DFT results

Within LAK with a full core hole on r2SCAN geometries, an O atom (neighbours Ga at 1.93 Å (which has 4 O), Zn at 1.98 Å (5 O), Zn at 2.14 Å (4 O), In at 2.15 Å (6 O)) in amorphous InGaZnO4 (defect-free, quenched sample 3, 1 eV broadening, energy scale calibrated to ZnO's measured peak) (remark: not checked against measurements; a learned potential made the glass) is found to have a maximum cross-section σ_max of the 1st of 3 O K-edge absorption peaks of 1.62 Mb, an O K-edge absorption cross section at the 2nd of 3 peaks of 0.66 Mb and a maximum cross-section of the 3rd of 3 peaks in the O K-edge absorption spectrum of 0.42 Mb.